| compound | space group | method | net magnetization [μB/atom] |
|---|---|---|---|
| TiRuCN | P4/mmm, No. 123 | WC | 0.05 |
| CoTi3 | P4/mmm | WC | 0.08 |